Calculated properties

According to r2SCAN on r2SCAN+rVV10 geometries, a C atom (in C12H30HfN3; bonded to 3 H and C; one of 6 alike) of the adsorbed product of the step O-H* + Hf(NEt2)4 → O-Hf(NEt2)3* + HNEt2 on (101)-oriented α-cristobalite SiO2 with a single-silanol surface concentration of 4.9 × 10¹⁴ cm⁻² (coverage 0.61 per nm²) (remark: the product may have lower forms) has a C Bader charge (ground state) of -0.07 e, a Bader atomic charge q(C) in the core-hole final state, hole charge counted of -1.13 e, a change in adsorbate Bader electron population from the ground state to the core-hole state (overestimates electron transfer) of 0.06 and a full span of initial-state C 1s XPS shifts within the set of like atoms (highest − lowest) of 0.38 eV.